With HSE06, we obtain for Tl2BaCr2O8 (thallium barium chromium oxide) (space group R-3m, #166) a calculated band gap Eg of 4.03 eV.
With r2SCAN, we obtain for the (110) surface of Fe2Pt (space group I4/mmm) a γ_surf of 2.28 J/m².
With r2SCAN, we obtain for Li3Cu8 (space group P-1) a magnetic moment of 0.00 μ_B/atom.
Calculations on CuHg2InSe4 (copper mercury indium selenide) (space group I-42m, #121) with r2SCAN+rVV10 yield a volumetric mass density of 7.00 g/cm^3, an energy above the lowest-energy combination of other phases of 10 meV atom⁻¹, an atomization energy per atom of 2.75 eV per atom and a DOS at EF of 0.01 per eV per atom.
Calculations on ZrCu7Al5 intermetallic (space group Imm2, #44) with r2SCAN yield an average energy of a set of vacancies of 1.49 eV.
With r2SCAN, we obtain for ZrGa2 intermetallic (space group Cmmm, #65) a shear modulus G of 70 GPa and a Young modulus of 174 GPa.
Calculations on Zr5CN4 (space group R-3m) with PBEsol yield a formation energy per atom of -1.75 eV per atom.
With r2SCAN, we obtain for V6AlSn intermetallic (space group Pm-3, #200) (spin polarisation off) a formation energy per atom of -0.12 eV per atom.